DFT results

When a V_O–NH complex near the a-HfO₂/monolayer WSe₂ interface (a-HfO₂ side of interface 1, d = 2.0 Å) is calculated with r2SCAN+rVV10 (remark: one site in one model; the defect moves or rebonds away from this site; includes a wider rearrangement of the stack; a lower structure may be missing; not checked against measurements), the binding energy (positive if bound) relative to a free NH radical (Fermi level at the VBM of monolayer WSe2) is 4.47 eV, the binding energy (positive if bound) relative to a free NH radical (Fermi level at mid-gap of monolayer WSe2) is 5.88 eV and the binding energy (positive if bound) relative to a free NH radical (Fermi level at the CBM of monolayer WSe2) is 7.29 eV.